crystal, method, CBM of the second layer relative to the first layer [eV], VBM of the first layer relative to the second layer [eV], calculated energy gap of the first layer [eV], calculated energy gap of the second layer [eV]
"In0.25Ga0.75P/Al0.875Ga0.125As, coherently strained to (001)-oriented GaAs", HSE06 + SOC, -0.0641, 0.110, 1.92, 1.96